compound	symmetry	theory	remark	formation energy referenced to the Fm-3m phases of PbTe and PbS [meV/atom]
Pb<sub>4</sub>TeS<sub>3</sub>	Pm-3m	GGA-PBEsol	doubtful: the cell and its end members may not have kept one structure	72.15